Sn3S4Te2 (P-3m1, trigonal) / hybrid DFT (HSE06) (remark: doubtful: it includes the strain energy of another functional's geometry) / energy of formation: -0.19 eV/atom
GeSn2Si (Cm) / hybrid DFT (HSE06) / energy of mixing from GeSi3 and GeSn3 in the Cmme structure: 70.81 meV/atom
SrAl2H2 (P-3m1, trigonal) / DFT (PBEsol) (remark: doubtful) / phonon-limited resistivity at 300 K: 26.2 μΩ cm
Ta2Rh2In (I4/mmm, tetragonal) / optPBE-vdW / calculated band gap: 0.00 eV
Au3InSnBi (R3), +3.6% shear strain between [11-20] and [1-100] / DFT (r2SCAN) / lowest optical phonon at the zone centre (negative if imaginary): 34.83 cm⁻¹
InGa2N2As (P3m1, trigonal), at 15 GPa / OFR2 / density of states within about 0.2 eV of the Fermi level: 0.076 states/eV per atom
Nb2W4Mo3 (P-3m1, trigonal) / PET-OMAD-S (machine-learned potential) / bulk modulus: 251 GPa
ordered Mg0.125Zn0.875O (P3m1, trigonal), (0001) in-plane biaxial strain of +1.5% / DD-r2SCANH / calculated band gap: 3.80 eV
Al3B2P3As2 (R3m, rhombohedral) / DFT (LDA) (remark: doubtful: the gap is so narrow that the bands may be inverted) / hole mass (harmonic mean over directions): 0.344 m_e
Mg4RhNi (P4/mmm, tetragonal) / DFT (PBEsol) / elastic constant C44: 60.81 GPa / Drude plasma energy (mean over directions): 5.224 eV / Drude plasma energy (in the basal plane): 4.973 eV / Drude plasma energy (along c): 5.692 eV / resistivity times mean free path, ρλ (mean over directions): 12.55 10⁻¹⁶ Ω m² / resistivity times mean free path, ρλ (in the basal plane): 12.63 10⁻¹⁶ Ω m²
Zr6ScGa2P3 (C2/m) / DFT (LDA) (remark: doubtful: it includes the strain energy of another functional's geometry) / energy of formation: -0.80 eV/atom
wurtzite InAs / PET-OMAD-S (machine-learned potential) / bulk modulus: 52 GPa; vs measured: InAs (cubic, F-43m): bulk modulus = 58 GPa